DFT results

Calculations on the band of the twist of CH2 bonded to C and Si (mixed with the rock of CH3 bonded to C; the lower in wavenumber of 2 such; one mode per cell) at the reacting site after the step Si-H* + Si(nPr)Cl3 → Si-Si(nPr)Cl2* + HCl on Si(100)-(2×1), with one H on each dimer atom (1.2 nm² cell) with rev-vdW-DF2 (remark: not checked against measurements; the product may have lower forms) yield an infrared intensity (per cell, field normal to the surface) of 4.2 km/mol.
With DFT-r2SCAN, we obtain for a Ga atom (bonded to 4 O; 3.85 Å from the defect) at an O vacancy with one H 3.9 Å away (charge -1; as H on metal; the missing O was bonded to 2 Ga and 1 Zn; the metals nearest to the vacant site are Zn at 1.2 Å, Ga at 1.8 Å, Ga at 2.2 Å, Zn at 3.1 Å and Zn at 3.6 Å) in amorphous In-Ga-Zn-O (In:Ga:Zn = 1:3:2) (remark: such values missed their lab check; a learned potential made the glass; metals trap two of the electrons, and in HSE06 such forms are almost never as stable as charge +1; includes a lasting rearrangement of the glass) a quadrupole coupling C_Q of ⁷¹Ga of -22.8 MHz and a field-gradient asymmetry η of 0.17.
Calculations on an O atom (bonded to 1 In, 1 Ga and 2 Zn at 1.94 to 2.22 Å) in amorphous In-Ga-Zn-O (In:Ga:Zn = 1:4:1) (quenched sample no. 5, free of defects) with HSE06 on r²SCAN geometries (remark: such values missed their lab check; a learned potential made the glass; the sign means little, as η is near 1) yield a quadrupole coupling C_Q of ¹⁷O of 2.53 MHz.
Calculations on O at the Σ13 (510)[001] symmetric tilt grain boundary in bcc W (one solute atom per 0.77 nm²) with DFT-r2SCAN (remark: only its sign was checked against measurements; the fracture surfaces are metastable) yield a Rice-Wang change in the work of separation per solute atom (negative if embrittling) (solute left where the cleavage finds it) of -1.66 eV and a change in the work of separation per area (solute left where the cleavage finds it) of -0.35 J/m².
Calculations on Be on the Ga site complexed with antisite Ga on the Sb sublattice in zinc-blende gallium antimonide (C3v-symmetric defect, net charge -1) with DFT-r2SCAN yield a mean distance from Be to 3 Sb neighbours (for the defect's Be, 64-site cell, one k-point) of 2.416 Å and a net spin moment of 0 μB.
With r²SCAN+rVV10, we obtain for the reaction Mg* + 2 HCl(g) + 2 CH3CN(g) → Mg vacancy holding 2 H + MgCl2(CH3CN)2(g) at a top Mg atom (originally bonded to 5 O) on pristine MgO(100) surface (cell area 1.41 nm²) (remark: not checked against measurements) an overall reaction energy per atom removed of -0.92 eV.
Calculations on the reaction RhCl(CO)2* + Al* → Rh(CO)2* + AlCl* on Rh(100) with harmonic transition-state theory on RPBE//rev-vdW-DF2 yield a log10 of the forward rate constant in s⁻¹ (200 °C, per site at unit coverages) of 10.5, a log10 of the forward rate constant in s⁻¹ (300 °C, per site at unit coverages) of 10.9, a log10 of the forward rate constant in s⁻¹ (400 °C, per site at unit coverages) of 11.1 and a log10 of the backward rate constant in s⁻¹ (300 °C, per site at unit coverages) of 1.6.
With HSE06 on r²SCAN geometries, we obtain for the recoil ejection of ZnF from the surface of rearranged form of fluorinated wurtzite ZnO(10-10), with F (kick along the outward normal to the group ZnF as a whole with ligands that it shared with its neighbours, which has 3 Zn-F, 1 Zn-O and 1 F-Zn bonds to the surface and whose Zn lies 1.34 Å below the highest atom, 1.34 nm² cell at 0 K) (remark: not checked against measurements) a frozen-atom removal energy (to take neutral ZnF far away with every atom frozen) of 7.72 eV.
With HSE06-D3(BJ)//r²SCAN+rVV10, we obtain for the etch step *Al + *NH2 + HI(g) → *Al-I + NH3(g) (HI turning NH2 into NH3) on (NH₂ + H)/AlN(101̄0) (1 NH₂ per top Al site, 1 H per top N site) (in-plane cell area of 0.93 nm²) (remark: not checked against measurements) a reaction energy (from the separated reactants to the separated products) of -0.89 eV and a reaction energy (from the separated reactants to the separated products, at the best site found) of -0.98 eV.
Calculations on the reaction Hf(cyclo[CCHCHCHCH])CpCl2* → HfCpCl2* + cyclo[CCHCHCHCH]* on Si-terminated HfSi(210) (axes b < c < a) with harmonic transition-state theory on RPBE//rev-vdW-DF2 (remark: an adsorbate's ring lies on the surface, and has nearly left its metal; no saddle was found on the path) yield a log10 of the forward rate constant in s⁻¹ (200 °C) of 6.2, a log10 of the forward rate constant in s⁻¹ (300 °C) of 7.5 and a log10 of the forward rate constant in s⁻¹ (400 °C) of 8.5.
With r²SCAN on HSE06 geometries, we obtain for Mg on Al's site next to a vacancy of O in theta-Al2O3 (space group C2/m) (charge 0, spin 1/2, on the O site with 3 Al at a mean 1.83 Å and the Al site with 6 O at a mean 1.93 Å, about C1 symmetry, nucleus: O with 3 Al at 1.74 to 1.89 Å, 1.74 Å from the atom with the most spin, the higher in isotropic coupling's size of 2 such) (remark: this charge is never the stable one; in a test radical the isotropic part was over 25% off the all-electron value) an isotropic ¹⁷O hyperfine coupling a of -33.8 MHz and an axial ¹⁷O hyperfine coupling b (A∥ = a + 2b) of -6.86 MHz.
With HSE06 ΔSCF on HSE06+D3(BJ) geometries, we obtain for a Hf atom (bonded to 5 O at 2.00 to 2.29 Å and 1 Hf at 3.79 Å; 2.0 Å from the defect's centre; 5.5 Å into the amorphous HfO2 from the interface) at an O vacancy (charge 0; 4.2 Å into the amorphous HfO2 from the interface) in a stack of single-layer WS₂ with an amorphous HfO₂ overlayer (remark: atoms' shifts narrowly missed their lab check; one small model of the interface; the frozen core made Hf's shifts 21% too large in test molecules) a core-level Hf 4f binding-energy shift (relative to the mean line inside the amorphous HfO2 without the defect) of -0.81 eV.